an added Co atom in a-HfAl₂O₅ (Fermi energy at midgap) was studied in HSE06 on r2SCAN geometries (remark: not checked against measurements; a learned potential made the glass), where its most stable charge state equals 2 e. Within binary-encounter-Bethe (BEB) theory on G0W0 levels//ωB97X-D3(BJ), gaseous SiH3O (name: siloxy radical) (remark: not checked against measurements) is found to have an electron-impact ionization rate coefficient (Maxwellian electrons, kT = 2 eV) of 5.8e-17 m³/s, an electron-impact ionization rate coefficient (Maxwellian electrons, kT = 3 eV) of 6.9e-16 m³/s, an electron-impact ionization rate coefficient (Maxwellian electrons, kT = 5 eV) of 5.8e-15 m³/s and an electron-impact ionization rate coefficient (Maxwellian electrons, kT = 10 eV) of 3.5e-14 m³/s.